The (010) face of La<sub>2</sub>Co<sub>3</sub> (Cmce, No. 64) (La termination above Co) was studied in DFT (r2SCAN), where its work function equals 2.61 eV.
The (101) face of Sr<sub>2</sub>Pt<sub>2</sub>Cd (Immm, No. 71) (Sr termination above 2 Pt) was studied in DFT (r2SCAN), where its work function equals 2.12 eV.
The (101) face of ThNi<sub>2</sub>Si<sub>2</sub> (I4/mmm, No. 139) (a half-occupied layer of Th termination above Ni) was studied in DFT (r2SCAN), where its work function equals 3.08 eV.
The (001) surface of TbZrSb (I4/mmm) (ending in Tb over Sb) was studied in r²SCAN+rVV10, where its work function equals 2.55 eV.